First-principles data

Formula	Functional	Remark	Calculated slab band gap [eV]
amorphous SiO2/predominantly crystalline HfO2 with an oxide layer of 75% niobium and 25% zirconium	r2SCAN with HSE06's opening	a learned potential made the glass	4.299